Within r2SCAN+rVV10, ScIrTe₃ (R3̄) is found to have a heat of formation of -0.74 eV/atom.
PtAu₂CrO₆ (P2₁/c) was studied in r2SCAN+U, where its heat of formation equals -0.90 eV/atom.
FeScTiO₅ (P1̄) was studied in r2SCAN+U, where its heat of formation equals -2.95 eV/atom.
Ba₂SnMo₂O₁₀ (P1̄) (spin polarization neglected) was studied in r2SCAN, where its heat of formation equals -2.48 eV/atom.
ReRhP₂ (C2/m) was studied in r2SCAN+rVV10, where its heat of formation equals -0.47 eV/atom.
Within r2SCAN, CuGaAl2PN5 (P1) is found to have a heat of formation of -0.87 eV/atom.
Within r2SCAN, Y₂Si₅ (P1) is found to have a heat of formation of -0.51 eV/atom.
VSbF₈ (P1) was studied in r2SCAN+rVV10, where its heat of formation equals -2.79 eV/atom.
Within r2SCAN, Nb3SiC (Cmcm) is found to have a heat of formation of -0.71 eV/atom.
Within r2SCAN+rVV10, CuNi₄Se₅ (Cmcm) is found to have a heat of formation of -0.30 eV/atom.
ZrFe₄Si₂ (P4₂/mnm) was studied in PBEsol, where its heat of formation equals -0.58 eV/atom.
Within r2SCAN+U, MnFeGa2Rh4O12 (Pmm2) is found to have a heat of formation of -1.47 eV/atom.